Simulation summary

Formula & Functional & DOS near E$_{F}$ (about ±0.2 eV) [states/eV per atom] & Average Fermi velocity [10⁵ m/s] \\
\hline
B2 InY & PBEsol & 0.493 & 4.247 \\